formula; space group; case; theory; largest on-site spin moment [Bohr magnetons]
CdCrSi4O10; #130; same cell size and shape as MgCrSi4O10; LDA+U; 3.637
CaMnCl4; #10; -; MGGAC; 4.599